DFT results

Task: estimate the optB88-vdW//rev-vdW-DF2 result for conversion of one Mo(C6H6)2(g) with 8 O3(g) to Mo(s), releasing 12 CO2(g) and 6 H2(g) (remark: this method missed its lab check, putting depositions too far uphill).
Answer: electronic energy change of the reaction, ΔE -59.82 eV, reaction Gibbs energy at 200 °C with all gaseous species at partial pressures of 1 bar -66.01 eV, reaction Gibbs energy at 300 °C with all gaseous species at partial pressures of 1 bar -67.16 eV and reaction Gibbs energy at 400 °C with all gaseous species at partial pressures of 1 bar -68.33 eV

Task: estimate the r²SCAN on HSE06 geometries result for Cu(Ge) in rutile GeO2 (charge +1, spin 2, about C2v symmetry, nucleus: Ge with 6 O at 1.82 to 1.98 Å, 2.94 Å from the atom with the most spin, mean of 2 alike) (remark: not a gapped ground state in this method).
Answer: ⁷³Ge NQCC (eQV_zz/h) 19.9 MHz and spin density integrated over the atom's Voronoi cell -0.010 electrons